formula, system, method, remark, result
pristine Ru(0001), "ordered monolayer of C6H6O (R-OH → RO* + ½ H2, R = phenyl), 3.97 × 10¹⁴ molecules/cm², 2 per cell", optB88-vdW on rev-vdW-DF2 geometries, "not checked against measurements; a ring has leant over, and binds through its carbons", SAM formation energy per molecule vs the unfunctionalized surface and gas-phase precursor (negative if exothermic) -1.62 eV
"4H-SiC(0001), with one OH on each top Si atom", "ordered monolayer of the aminosilane C15H35NSi (O-H* + R-SiMe2(NMe2) → O-SiMe2R* + HNMe2, R = undecyl), 2.44 molecules per nm², 1 per cell", rev-vdW-DF2, not checked against measurements; on the hexagonally stacked one of this polytype's two terraces, SAM formation energy per molecule vs the unfunctionalized surface and gas-phase precursor (negative if exothermic) -0.82 eV; SAM formation energy per area vs the unfunctionalized surface and gas-phase precursor (favorable when negative) -2.0 eV/nm²
bare α-Al2O3(1-102), "ordered monolayer of the sulfonic acid C18H38O3S (R-SO3H → RSO3* + H*, R = octadecyl, H* on a surface anion), 4.11 molecules per nm², 1 per cell", rev-vdW-DF2, not checked against measurements, SAM formation energy per molecule vs the unfunctionalized surface and gas-phase precursor (negative if exothermic) -4.77 eV; SAM formation energy per area vs the unfunctionalized surface and gas-phase precursor (favorable when negative) -19.6 eV/nm²
pristine Pd(111), "ordered monolayer of the amine C10H6F17N (R-NH2 → RNH2*, R = 1H,1H,2H,2H-perfluorodecyl), 3.05 × 10¹⁴ molecules/cm², 1 per cell", rev-vdW-DF2, not checked against measurements; r2SCAN+rVV10's magnetism here may be an artefact, SAM formation energy per molecule vs the unfunctionalized surface and gas-phase precursor (negative if exothermic) -1.63 eV; SAM formation energy per area vs the unfunctionalized surface and gas-phase precursor (favorable when negative) -5.0 eV/nm²; work function Φ of the uncoated substrate 5.57 eV
"bare WC(0001), ending in W", "ordered monolayer of the thiol C10H5F17S (R-SH → RS* + ½ H2, R = 1H,1H,2H,2H-perfluorodecyl), 2.73 × 10¹⁴ molecules/cm², 1 per cell", optB88-vdW on rev-vdW-DF2 geometries, not checked against measurements, SAM formation energy per molecule vs the unfunctionalized surface and gas-phase precursor (negative if exothermic) -3.63 eV
clean monoclinic ZrO2(001), "ordered monolayer of the amine C6H7N (R-NH2 → RNH2*, R = phenyl), 2.48 × 10¹⁴ molecules/cm², 2 per cell", rev-vdW-DF2, not checked against measurements; the surface may rebuild to a lower form; includes a rearrangement of the surface, SAM formation energy per molecule vs the unfunctionalized surface and gas-phase precursor (negative if exothermic) -1.63 eV; SAM formation energy per area vs the unfunctionalized surface and gas-phase precursor (favorable when negative) -4.0 eV/nm²
adsorbate-free rutile-type GeO2(110), "ordered monolayer of the sulfonic acid C12H26O3S (R-SO3H → RSO3* + H*, R = dodecyl, H* on a surface anion), 3.74 × 10¹⁴ molecules/cm², 2 per cell", optB88-vdW on rev-vdW-DF2 geometries, not checked against measurements; sensitive to the slab's thickness, SAM formation energy per molecule vs the unfunctionalized surface and gas-phase precursor (negative if exothermic) -3.44 eV
pristine (110) face of RuAl, "ordered monolayer of the phosphonic acid C12H24F3O3P (R-PO(OH)2 → RPO3H* + ½ H2, R = 12,12,12-trifluorododecyl), 3.19 × 10¹⁴ molecules/cm², 2 per cell", BEEF-vdW on rev-vdW-DF2 geometries, not checked against measurements; r2SCAN+rVV10's magnetism here may be an artefact, SAM formation energy per molecule vs the unfunctionalized surface and gas-phase precursor (negative if exothermic) -2.42 eV; work function Φ of the uncoated substrate 4.91 eV
pristine Pt(111), "ordered monolayer of the sulfonic acid C6H6O3S (R-SO3H → RSO3* + ½ H2, R = phenyl), 4.28 × 10¹⁴ molecules/cm², 2 per cell", rev-vdW-DF2, not checked against measurements; includes a rearrangement of the surface, SAM formation energy per molecule vs the unfunctionalized surface and gas-phase precursor (negative if exothermic) -0.72 eV; SAM formation energy per area vs the unfunctionalized surface and gas-phase precursor (favorable when negative) -3.1 eV/nm²
adsorbate-free rutile-type TiO2(110), "ordered monolayer of the amine C4H11N (R-NH2 → RNH2*, R = butyl), 3.49 × 10¹⁴ molecules/cm², 2 per cell", optB88-vdW on rev-vdW-DF2 geometries, not checked against measurements; sensitive to the slab's thickness, SAM formation energy per molecule vs the unfunctionalized surface and gas-phase precursor (negative if exothermic) -1.70 eV
bare Au(111), "ordered monolayer of the phosphonic acid C6H7O3P (R-PO(OH)2 → RPO3* + H2, R = phenyl), 3.92 molecules per nm², 2 per cell", optB88-vdW on rev-vdW-DF2 geometries, not checked against measurements; without the herringbone reconstruction, SAM formation energy per molecule vs the unfunctionalized surface and gas-phase precursor (negative if exothermic) 0.69 eV
"bare tetragonal SrTiO3(001), TiO2-ended", "ordered monolayer of the carboxylic acid C9H18O2 (R-COOH → RCOO* + H*, R = octyl, H* on a surface anion), 4.95 × 10¹⁴ molecules/cm², 3 per cell", BEEF-vdW on rev-vdW-DF2 geometries, not checked against measurements, SAM formation energy per molecule vs the unfunctionalized surface and gas-phase precursor (negative if exothermic) -1.84 eV
pristine Ir(111), "ordered monolayer of the sulfonic acid C18H38O3S (R-SO3H → RSO3* + ½ H2, R = octadecyl), 4.49 × 10¹⁴ molecules/cm², 2 per cell", rev-vdW-DF2, not checked against measurements; a thicker slab probably binds a little more strongly, SAM formation energy per molecule vs the unfunctionalized surface and gas-phase precursor (negative if exothermic) -2.43 eV; SAM formation energy per area vs the unfunctionalized surface and gas-phase precursor (favorable when negative) -10.9 eV/nm²
pristine Co(0001), "ordered monolayer of the carboxylic acid C7H5F9O2 (R-COOH → RCOO* + ½ H2, R = 1H,1H,2H,2H-perfluorohexyl), 2.72 × 10¹⁴ molecules/cm², 1 per cell", r2SCAN+rVV10 on rev-vdW-DF2 geometries, not checked against measurements, SAM formation energy per molecule vs the unfunctionalized surface and gas-phase precursor (negative if exothermic) -1.46 eV; work function Φ of the uncoated substrate 5.10 eV
bare Ni(111), "ordered monolayer of the thiol C11H24S (R-SH → RS* + ½ H2, R = undecyl), 4.81 molecules per nm², 1 per cell", BEEF-vdW on rev-vdW-DF2 geometries, not checked against measurements, SAM formation energy per molecule vs the unfunctionalized surface and gas-phase precursor (negative if exothermic) -1.85 eV; work function Φ of the uncoated substrate 5.28 eV
pristine Al(111), "ordered monolayer of the phosphonic acid C4H11O3P (R-PO(OH)2 → RPO3H* + ½ H2, R = butyl), 4.84 × 10¹⁴ molecules/cm², 1 per cell", optB88-vdW on rev-vdW-DF2 geometries, not checked against measurements; a thicker slab binds a little more weakly, SAM formation energy per molecule vs the unfunctionalized surface and gas-phase precursor (negative if exothermic) -2.98 eV